Computed values

Task: estimate the PBEsol+DMFT result for an Al₆Fe₅(001) slab in Immm (5.9 Å film).
Answer: largest local d moment surviving at long times in the paramagnet 2.010 μB and maximum instantaneous local moment of a d shell 2.360 μB

Q: What does r2SCAN meta-GGA give for a neutral aluminum-on-rhodium antisite (AlRh) in Al₃RhCa₂ in P6₃/mmc (36-atom cell, from the pure elements)?
A: The E_form is 1.36 eV.

Q: What does HSE06 hybrid DFT give for a neutral rubidium vacancy defect (VRb) in TlRbC₂O₆ in R3̄ (40-atom cell)?
A: The theoretical widest DOS gap near the Fermi level EF is 3.009 eV, the theoretical occupied-unoccupied gap is 0.000 eV, the total spin moment ms of the cell is 1 μB and the maximum site-projected spin moment is 0.064 μB.

Q: What does HSE06 hybrid DFT give for a neutral platinum vacancy defect (VPt) (site 3 of 3) in Pt₃PdGe₂ in Pmc2₁ (24-atom cell, from the pure elements) (remark: doubtful: it includes the strain energy of another functional's geometry)?
A: The E_form is 0.85 eV.